Computed values

r²SCAN run on TaN (P-6m2), interstitial He, most stable site, He next to 3 N and 6 Ta finished: smallest ħω of the three localized He modes in a rigid host lattice = 77 meV, intermediate ħω of the three localized He modes in a rigid host lattice = 129 meV, ħω_max of the three He modes (fixed host) = 129 meV